Relaxed structures from a DFT study of HCHO adsorbed on Ru(0001) precovered with 0.6 cymene per nm²

They can include metastable forms and reference structures, such as a clean host or a free molecule. Learned potentials proposed many of the starting structures, and made any amorphous part.

A slab (C11H16ORu100), relaxed in rev-vdW-DF2 with the first 50 atoms held:
128
Lattice="13.5531 0 0 -6.7765 11.7373 0 0 0 25" pbc="T T F"
Ru 0 1.565 6
Ru 2.711 1.565 6
Ru 5.421 1.565 6
Ru 8.132 1.565 6
Ru 10.842 1.565 6
Ru -1.355 3.912 6
Ru 1.355 3.912 6
Ru 4.066 3.912 6
Ru 6.777 3.912 6
Ru 9.487 3.912 6
Ru -2.711 6.26 6
Ru 0 6.26 6
Ru 2.711 6.26 6
Ru 5.421 6.26 6
Ru 8.132 6.26 6
Ru -4.066 8.607 6
Ru -1.355 8.607 6
Ru 1.355 8.607 6
Ru 4.066 8.607 6
Ru 6.776 8.607 6
Ru -5.421 10.955 6
Ru -2.711 10.955 6
Ru 0 10.955 6
Ru 2.711 10.955 6
Ru 5.421 10.955 6
Ru 1.355 0.782 8.138
Ru 4.066 0.782 8.138
Ru 6.777 0.782 8.138
Ru 9.487 0.782 8.138
Ru 12.198 0.782 8.138
Ru 0 3.13 8.138
Ru 2.711 3.13 8.138
Ru 5.421 3.13 8.138
Ru 8.132 3.13 8.138
Ru 10.843 3.13 8.138
Ru -1.355 5.477 8.138
Ru 1.355 5.477 8.138
Ru 4.066 5.477 8.138
Ru 6.777 5.477 8.138
Ru 9.487 5.477 8.138
Ru -2.711 7.825 8.138
Ru 0 7.825 8.138
Ru 2.711 7.825 8.138
Ru 5.421 7.825 8.138
Ru 8.132 7.825 8.138
Ru -4.066 10.172 8.138
Ru -1.355 10.172 8.138
Ru 1.355 10.172 8.138
Ru 4.066 10.172 8.138
Ru 6.777 10.172 8.138
Ru 4.064 8.598 10.244
Ru 0.001 1.562 10.277
Ru 2.71 1.563 10.279
Ru 5.42 1.564 10.281
Ru 8.131 1.562 10.276
Ru 10.84 1.576 10.256
Ru -1.353 3.914 10.257
Ru 1.359 3.913 10.28
Ru 4.065 3.91 10.28
Ru 6.772 3.913 10.282
Ru 9.484 3.915 10.254
Ru -2.711 6.26 10.264
Ru -0.001 6.268 10.268
Ru 2.715 6.258 10.277
Ru 5.419 6.256 10.272
Ru 8.129 6.265 10.264
Ru -4.067 8.605 10.279
Ru -1.358 8.608 10.273
Ru 1.354 8.606 10.279
Ru 6.772 8.611 10.279
Ru -5.421 10.956 10.285
Ru -2.713 10.953 10.277
Ru -0.006 10.959 10.283
Ru 2.707 10.962 10.293
Ru 5.426 10.954 10.286
Ru 1.344 0.779 12.341
Ru 4.065 0.78 12.342
Ru 6.775 0.798 12.34
Ru 0.033 3.141 12.328
Ru 2.707 3.129 12.342
Ru 5.431 3.122 12.343
Ru 8.101 3.14 12.328
Ru 1.324 5.447 12.328
Ru 6.816 5.443 12.326
Ru -1.355 5.485 12.331
Ru 9.495 5.484 12.329
Ru -2.711 7.824 12.341
Ru -0.037 7.803 12.331
Ru 8.173 7.814 12.33
Ru 4.064 10.144 12.334
Ru -4.065 10.165 12.344
Ru -1.38 10.173 12.334
Ru 9.529 0.804 12.377
Ru 12.167 0.795 12.376
Ru 10.841 3.193 12.37
Ru 4.072 5.424 12.359
Ru 2.678 7.789 12.376
Ru 5.469 7.785 12.414
Ru 1.303 10.19 12.359
Ru 6.83 10.184 12.354
O 10.851 1.025 14.08
C 10.853 2.412 14.341
H 1.073 10.412 14.254
C 4.212 7.01 14.404
C 5.344 9.173 14.422
C 2.924 7.666 14.545
C 4.067 9.86 14.485
C 5.452 7.741 14.558
C 2.845 9.093 14.602
H 4.238 5.937 14.669
H 6.231 9.767 14.698
H 0.227 8.058 14.821
H 9.943 2.713 14.888
H 11.769 2.709 14.881
H 2.107 7.061 14.94
H 4.087 10.882 14.866
H 6.733 6.057 15.025
H 7.56 7.637 15.046
C 1.576 9.78 15.085
C 6.613 7.123 15.289
C 0.487 8.83 15.571
H 2.458 11.691 15.729
H -0.435 9.393 15.776
C 1.853 10.87 16.134
H 6.457 7.191 16.381
H 0.797 8.319 16.497
H 0.899 11.293 16.479
H 2.377 10.438 17.002

A slab (C11H16ORu100), relaxed in rev-vdW-DF2 with the first 50 atoms held:
128
Lattice="13.5531 0 0 -6.7765 11.7373 0 0 0 25" pbc="T T F"
Ru 0 1.565 6
Ru 2.711 1.565 6
Ru 5.421 1.565 6
Ru 8.132 1.565 6
Ru 10.842 1.565 6
Ru -1.355 3.912 6
Ru 1.355 3.912 6
Ru 4.066 3.912 6
Ru 6.777 3.912 6
Ru 9.487 3.912 6
Ru -2.711 6.26 6
Ru 0 6.26 6
Ru 2.711 6.26 6
Ru 5.421 6.26 6
Ru 8.132 6.26 6
Ru -4.066 8.607 6
Ru -1.355 8.607 6
Ru 1.355 8.607 6
Ru 4.066 8.607 6
Ru 6.776 8.607 6
Ru -5.421 10.955 6
Ru -2.711 10.955 6
Ru 0 10.955 6
Ru 2.711 10.955 6
Ru 5.421 10.955 6
Ru 1.355 0.782 8.138
Ru 4.066 0.782 8.138
Ru 6.777 0.782 8.138
Ru 9.487 0.782 8.138
Ru 12.198 0.782 8.138
Ru 0 3.13 8.138
Ru 2.711 3.13 8.138
Ru 5.421 3.13 8.138
Ru 8.132 3.13 8.138
Ru 10.843 3.13 8.138
Ru -1.355 5.477 8.138
Ru 1.355 5.477 8.138
Ru 4.066 5.477 8.138
Ru 6.777 5.477 8.138
Ru 9.487 5.477 8.138
Ru -2.711 7.825 8.138
Ru 0 7.825 8.138
Ru 2.711 7.825 8.138
Ru 5.421 7.825 8.138
Ru 8.132 7.825 8.138
Ru -4.066 10.172 8.138
Ru -1.355 10.172 8.138
Ru 1.355 10.172 8.138
Ru 4.066 10.172 8.138
Ru 6.777 10.172 8.138
Ru 2.715 6.264 10.248
Ru 0.001 1.555 10.273
Ru 2.71 1.566 10.281
Ru 5.425 1.567 10.281
Ru 8.135 1.568 10.265
Ru 10.842 1.573 10.274
Ru -1.368 3.918 10.26
Ru 1.363 3.91 10.28
Ru 4.061 3.911 10.281
Ru 6.774 3.909 10.264
Ru 9.486 3.912 10.255
Ru -2.711 6.26 10.271
Ru -0.002 6.26 10.286
Ru 5.421 6.261 10.274
Ru 8.13 6.257 10.288
Ru -4.068 8.609 10.277
Ru -1.36 8.613 10.279
Ru 1.355 8.61 10.279
Ru 4.065 8.601 10.276
Ru 6.777 8.607 10.28
Ru -5.42 10.954 10.277
Ru -2.709 10.958 10.276
Ru -0.001 10.959 10.273
Ru 2.706 10.954 10.267
Ru 5.42 10.951 10.277
Ru 12.206 0.732 12.328
Ru 1.364 0.772 12.338
Ru 4.073 0.784 12.342
Ru 6.782 0.786 12.339
Ru 9.486 0.787 12.336
Ru 2.723 3.078 12.35
Ru 5.455 3.1 12.332
Ru 8.151 3.122 12.334
Ru 1.364 5.479 12.347
Ru 6.82 5.452 12.329
Ru 9.464 5.503 12.332
Ru -2.732 7.843 12.331
Ru 8.138 7.82 12.341
Ru -4.065 10.172 12.34
Ru -1.371 10.198 12.332
Ru 1.36 10.217 12.331
Ru 4.074 10.204 12.327
Ru 6.772 10.168 12.339
Ru -0.026 3.1 12.359
Ru 10.847 3.084 12.398
Ru -1.385 5.486 12.372
Ru 4.113 5.455 12.416
Ru 5.467 7.836 12.355
Ru -0.043 7.861 12.352
Ru 2.718 7.864 12.38
C -1.472 3.528 14.123
H -0.315 3.158 14.188
O -1.588 4.864 14.311
H -0.346 7.949 14.287
C 2.779 4.854 14.426
C 4.164 6.87 14.418
C 1.57 5.655 14.495
C 2.977 7.698 14.548
C 4.095 5.434 14.563
C 1.68 7.099 14.602
H 2.679 3.79 14.695
H 5.121 7.348 14.69
H 1.348 9.895 14.677
H 11.635 2.912 14.93
H 0.675 5.18 14.899
H 3.123 8.704 14.941
H 5.188 3.617 15.015
H 6.18 5.099 15.045
C 0.483 7.901 15.089
C 5.185 4.688 15.286
C 0.793 9.346 15.466
H -0.143 9.898 15.634
H -0.718 6.261 15.938
C -0.259 7.208 16.247
H 5.039 4.763 16.38
H 1.395 9.391 16.389
H -1.062 7.867 16.606
H 0.438 7.023 17.08
